Calculated properties

Nb2As3P (space group Cm), (010) surface, 5.0 Å film by HSE06 hybrid DFT -> work function 4.41 eV
Ag, (001) slab, about 8 Å thick, with cobalt in place of the outermost silver by GGA-PBE -> work function 4.43 eV
Pt (0 0 1), slab thickness = 3.9 Å by DFT-LDA -> work function 6.08 eV [experimental value: Pt (Fm-3m): work function = 5.6 eV (approximate value)]
LiAg, (101̄0) slab, about 8 Å thick, with zinc in place of the outermost lithium by GGA-PBE -> work function 4.15 eV
HfVSi4 (space group Amm2), (010) surface, 5.4 Å film by GGA-PBE -> work function 4.58 eV
MnP-type PdSi (1 0 0) (space group Pnma, no. 62), slab thickness = 5.6 Å by GGA-PBE -> work function 4.93 eV
TiNbB₂ (0 1 0) (space group Amm2, no. 38), slab thickness = 4.9 Å by DFT-LDA -> work function 3.76 eV
hcp Pb (0001) (space group P6₃/mmc, no. 194), slab thickness = 17.5 Å by GGA-PBE -> work function 3.68 eV [experimental value: Pb (fcc, Fm-3m): work function = 4.25 eV (photoelectric emission)]
Heusler MnCo₂Sb (1 1 0), slab thickness = 8.4 Å by r²SCAN+rVV10 -> work function 4.47 eV
ZrTa₃C₄ (0 1 0) (space group P2₁/m, no. 11), slab thickness = 6.4 Å by GGA-PBE -> work function 3.95 eV
YPdGe (1 1 0) (space group F4̄3m, no. 216), slab thickness = 4.5 Å by GGA-PBE -> work function 3.15 eV
NiAs-type MoN (101̄0) (space group P6₃/mmc, no. 194), slab thickness = 7.5 Å by GGA-PBEsol -> work function 4.18 eV [experimental value: MoN (phase not stated): work function = 5.33 eV (capacitor top electrode material)]
Mn₃Ge (1 1 1) (space group Pm3̄m, no. 221), slab thickness = 8.3 Å by GGA-PBEsol -> work function 4.71 eV
L12-ordered Fe₃Pd (1 1 1), slab thickness = 8.5 Å by GGA-PBEsol -> work function 4.85 eV
TiAl (space group P-6m2), (11-20) surface, 10.0 Å film by GGA-PBE -> work function 3.46 eV
FeCl₂ (1 0 0) (space group P4₂/mnm, no. 136), slab thickness = 11.9 Å by DFT-LDA (remark: not the ground state) -> work function 5.71 eV
RuAl, (110) film, about 8 Å thick, with Ti for the outermost Al by GGA-PBE -> work function 4.74 eV
YNi₂B₂C (1 0 0) (space group I4/mmm, no. 139), slab thickness = 7.1 Å by GGA-PBE -> work function 4.09 eV
AlAs, (001) slab, about 8 Å thick, with antimony in place of the outermost aluminum by optB88-vdW -> work function 4.70 eV
Sc3In (space group Pm-3m), (111) surface, 7.7 Å film by DFT-LDA -> work function 3.97 eV
TaSi₂, (001) slab, about 8 Å thick, with aluminum in place of the outermost silicon by PBE+SOC -> work function 3.18 eV
AlSb (space group F-43m), (110) surface, 6.5 Å film by GGA-PBEsol (remark: doubtful) -> work function 4.92 eV [experimental value: work function = 4.86 eV (single crystal, (110) face, p-type, cleaved facet)]
Ni2Cu3 (space group C2/m), (001) surface, 8.0 Å film by GGA-PBEsol -> work function 4.55 eV
L11 NiCu (112̄0) (space group R3̄m, no. 166), slab thickness = 3.7 Å by GGA-PBEsol -> work function 4.62 eV
C40 VSi₂ (0001) (space group P6₄22, no. 181), slab thickness = 8.5 Å by DFT-LDA (remark: doubtful) -> work function 4.38 eV [experimental value: VSi2 (P6222): work function = 3.2 eV (298 K)]
WMo₃N₄ (112̄0) (space group P6̄m2, no. 187), slab thickness = 4.3 Å by GGA-PBEsol -> work function 4.16 eV
Cu₅Zn₂ (0 0 1) (space group C2/m, no. 12), slab thickness = 11.6 Å by GGA-PBEsol -> work function 4.61 eV
Cu (1 1 0), slab thickness = 5.0 Å by GGA-PBEsol -> work function 4.59 eV [experimental value: work function = 4.7 eV (fcc, (110) face)]
TaN (112̄0) (space group P6̄m2, no. 187), slab thickness = 7.3 Å by r2SCAN meta-GGA -> work function 4.58 eV [experimental value: TaN (phase not stated): work function = 4.3 eV (film, approximate, gate metal)]
ScInAl2N4 (space group R-3m), (11-20) surface, 7.7 Å film by LAK -> work function 4.39 eV
Ti₃MoSi₂C₆ (1 0 0) (space group C2, no. 5), slab thickness = 9.7 Å by r²SCAN+D3(BJ)-ATM -> work function 3.90 eV
TaMo4, (0001) film, about 14 Å thick ({111} on the underlying cubic axes), with Re for the outermost Mo by GGA-PBEsol -> work function 4.58 eV